First-principles data

amorphous InGaZnO4 with 6.9 OH per nm², reaction O-H* + Hf(NMe2)4 → O-Hf(NMe2)3* + HNMe2 (Hf(NMe2)4 = tetrakis(dimethylamido)hafnium) at a full inhibitor layer of butanethiol (bound by BuSH + OH* → C4H9S* + H2O; 5.2 per nm²), 1.16 nm² cell, gas at 10 Pa by transition-state theory on HSE06-D3(BJ)//r2SCAN+rVV10 (remark: not checked against measurements; from a constrained structure, not a true saddle; one patch of a glass that a learned potential made; the final products' energy is unknown; the slab has a lower form; with estimated vibrations) -> log10 of the net rate per site in s⁻¹ at 150 °C, for this reaction in the absence of competing ones -61.1, log10 of the net rate per site in s⁻¹ at 250 °C, for this reaction in the absence of competing ones -50.5, log10 of the net rate per site in s⁻¹ at 350 °C, for this reaction in the absence of competing ones -43.3
silanol-terminated SiO₂(101) in the α-cristobalite structure, αOH = 4.9 OH/nm² (single silanols only), reaction O-H* + SiH(NMe2)3 → O-SiH(NMe2)2* + HNMe2 (first ligand exchange), 1.63 nm² simulation cell by r2SCAN+rVV10 -> d(Si-O) of the new bond, product 1.64 Å
Si, carbon interstitial (Cᵢ), charge-neutral by PBEsol (remark: rough, as its electronic state depends on the k-points; rough, as it relaxed to another structure than r2SCAN's; that move may be an artifact of one k-point; rough, as its distortion may be an artifact of one k-point) -> distance between C and its nearest Si neighbour 1.76 Å, radial force constant of the shortest C–Si pair 21.0 eV/Å², d(C–Si) for the 2nd–3rd nearest Si atoms 1.82 Å, radial force constant kr between C and each of the 2nd to 3rd closest neighbouring Si atoms 14.9 eV/Å², distance between C and its 4th closest Si neighbour 3.07 Å, bond-stretching force constant k between C and its 4th closest Si atom 0.5 eV/Å²
CH₂ICO(ads) → CHICO(ads) + H(ads) on the Ru(0001) surface by harmonic transition-state theory on optB88-vdW//rev-vdW-DF2 (remark: the same calculation in rev-vdW-DF2 missed its lab check on barriers; only an estimate, as no saddle converged; a reactant or product has no intact minimum) -> log10(k_rev/s⁻¹) at 300 °C, per site at unit coverages 7.2
a free-standing (-111) film of 5 cation layers cut from monoclinic (P21/c) HfO2, with 3 H2O taken up on each face per 44 Å² cell by r2SCAN+rVV10 (remark: not checked against measurements) -> formation energy relative to monoclinic P21/c bulk and gas-phase H₂O at 0 K -18.8 meV per cation